Within r2SCAN+rVV10, rhombohedral La8As3P3N (R-3m, No. 166) is found to have a g(E_F) of 0.40 per eV per atom.
Within r²SCAN, orthorhombic Sr3Zn2Si3 (strontium zinc silicide) (Cmcm, No. 63) is found to have a g(E_F) of 0.50 per eV per atom.
Within r²SCAN, tetragonal PtCu4Zn4 intermetallic (I4/mmm, No. 139) is found to have a g(E_F) of 0.31 per eV per atom.
Within r²SCAN, monoclinic Sr2Ni5B4 (strontium nickel boride) (C2/m, No. 12) is found to have a g(E_F) of 0.38 per eV per atom.
Within r²SCAN, rhombohedral Mg4MnTa3N8 (magnesium manganese tantalum nitride) (R-3m, No. 166) is found to have a g(E_F) of 0.30 per eV per atom.
Within r²SCAN, HfRh3Ga2 (P-3m1) is found to have a g(E_F) of 0.73 per eV per atom.
Within r²SCAN, orthorhombic Sc3CoSb2 (scandium cobalt antimonide) (Pnma, No. 62) is found to have a g(E_F) of 0.45 per eV per atom.
Within r²SCAN, SrCaMg2In2 (P-3m1) is found to have a g(E_F) of 0.42 per eV per atom.
tetragonal Ca3GaSn12 intermetallic (P4/mmm, No. 123) was studied in r²SCAN, where its g(E_F) equals 0.38 per eV per atom.
Within r²SCAN, tetragonal PrRhIn5 intermetallic (P4/mmm, No. 123) is found to have a g(E_F) of 0.26 per eV per atom.
Within r²SCAN, hexagonal Pu5Pt3 intermetallic (P6_3/mcm, No. 193) is found to have a g(E_F) of 0.86 per eV per atom.
tetragonal Tl9InTe6 (thallium indium telluride) (I4/m, No. 87) was studied in r2SCAN+rVV10, where its g(E_F) equals 0.016 per eV per atom.
Within r²SCAN, tetragonal PdCuGa2 intermetallic (P4/mmm, No. 123) is found to have a g(E_F) of 0.27 per eV per atom.
Within r²SCAN, B19 TiPd (Pmma, No. 51) is found to have a g(E_F) of 0.91 per eV per atom.
Within r²SCAN, rhombohedral La2Rh6SnB (lanthanum rhodium tin boride) (R-3m, No. 166) is found to have a g(E_F) of 0.63 per eV per atom.
monoclinic Pd8Sn2Sb (palladium tin antimonide) (C2/m, No. 12) was studied in r²SCAN, where its g(E_F) equals 0.39 per eV per atom.
Within r²SCAN, monoclinic La2RhGe2 (lanthanum rhodium germanide) (C2/m, No. 12) is found to have a g(E_F) of 0.65 per eV per atom.
Within r²SCAN, monoclinic Sr2Ag6ZnIn intermetallic (C2/m, No. 12) is found to have a g(E_F) of 0.42 per eV per atom.
monoclinic RhV2Se4 (rhodium vanadium selenide) (C2/m, No. 12) was studied in r²SCAN, where its g(E_F) equals 0.44 per eV per atom.
Ni2Pd5Au5 (C2/m) was studied in r²SCAN, where its g(E_F) equals 0.63 per eV per atom.
Within r²SCAN, orthorhombic CaNiAs2 (calcium nickel arsenide) (Cmcm, No. 63) is found to have a g(E_F) of 0.36 per eV per atom.
Within r²SCAN, monoclinic Y3CoCu intermetallic (C2/m, No. 12) is found to have a g(E_F) of 0.85 per eV per atom.
Within r2SCAN+rVV10, monoclinic Ag2ReCl7 (silver rhenium chloride) (C2/c, No. 15) is found to have a g(E_F) of 0.30 per eV per atom.
Within r²SCAN, hexagonal Ag4Zn3 intermetallic (P6/mmm, No. 191) is found to have a g(E_F) of 0.36 per eV per atom.